Simulation summary

Crystal  Space group  Case  Method  Remark  Δω_harm (H→D at the defect) [1/cm]  Ratio of harmonic wavenumbers before and after replacing the H atom in the defect with deuterium  Isotopic shift in harmonic frequency when the defect's ¹⁶O is replaced by ¹⁸O [1/cm]
hafnium oxide (HfO₂)  No. 29  oxygen-hydrogen pair (Oᵢ–Hᵢ), charge -1, at a 3-fold site of O, C1 symmetry, local vibrational mode: the highest of 3, mainly a stretch of O-H  r²SCAN  rough, as the stretch pulls hard on its neighbours  -893.2  1.375  -10.3